DFT results

compound & symmetry & case & theory & remark & result \\
\hline
dmap adsorbed on Ni/Si-terminated NiSi(111) & - & dmap: 1-dimethylamino-2-propoxide & optB88-vdW//rev-vdW-DF2 & the same calculation in rev-vdW-DF2 missed its lab check & formation energy (against CH4(g), H2O(g), NH3(g) and H2(g)) 2.22 eV \\
NiGa & Pm-3m & slip by 1/2[1-11] on (110) & LDA on r²SCAN geometries & not checked against measurements; the energy rises all the way to the end & unstable stacking fault energy (relaxed only along the normal) 556 mJ/m² \\